ilmenite-type ZnGeO₃ in R3̄, rhombohedral, gold dopant on a zinc site, 1 out of 8 by r2SCAN → M_tot per cell 0.999 Bohr magnetons, max. atomic spin moment m_s 0.534 Bohr magnetons
orthorhombic Ir₃Co₃Nb₂ in Fmmm, orthorhombic by LDA (remark: doubtful: it includes the strain energy of another functional's geometry) → heat of formation -0.42 eV per atom
cubic Rh in Fm3̄m, cubic, vanadium at a substitutional site, doped with 3.7% vanadium by r2SCAN → unit-cell edge length a 3.796 Å, mean dopant–neighbour distance over the 12 closest atoms 2.640 Å, change in cell volume per atom -0.261 %
orthorhombic Al₂In₃PAs₄ in Imm2, orthorhombic by HSE06 → unit-cell edge length a 4.158 Å, unit-cell edge length b 4.169 Å, c lattice constant 29.46 Å, crystal density 4.742 g/cm^3, mean nearest-neighbour distance 2.518 Å, separation of the closest pair of atoms 2.425 Å
tetragonal Sn₄CdSe₅ in I4/mmm, tetragonal by PBEsol → mean atomic volume 25.6 Å³/atom
hexagonal AlV₄MgC₂ in P6̄m2, hexagonal, neutral vacant carbon site, calculated in a cell of 32 atoms by optB88-vdW → near-Fermi-level density of states (DOS, window half-width ≈ 0.4 eV) 0.784 states/eV per atom
orthorhombic AuPt in Cmmm, orthorhombic by HSEsol → near-Fermi-level density of states (DOS, window half-width ≈ 0.2 eV) 0.406 states/eV per atom, mean Fermi speed 9.204 10⁵ m/s
cubic CaSiO₃ perovskite, rhenium dopant on a calcium site, 1 out of 7 by r2SCAN → M_tot per cell 5 Bohr magnetons
Heusler NbCo2Al in Fm-3m, neutral Nb vacancy, 32-atom cell by HSE03 (remark: doubtful) → spin polarization near E_F -10.76 %
tetragonal InPd₂Th₂ in P4/mbm, tetragonal, neutral thorium-on-palladium antisite, 30-atom cell, μ_i = μ_i(pure element) by r2SCAN → formation energy 3.98 eV
RbNa2AcI6 in R3, neutral I vacancy (3-fold site), 30-atom cell, from the pure elements by PBEsol → formation energy 3.73 eV
tetragonal In₃HfSc₂ in P4/mmm, tetragonal, (101) surface plane, 6.1 Å thick film by HSE06 → near-Fermi-level density of states (DOS, window half-width ≈ 0.2 eV) 0.557 states/eV per atom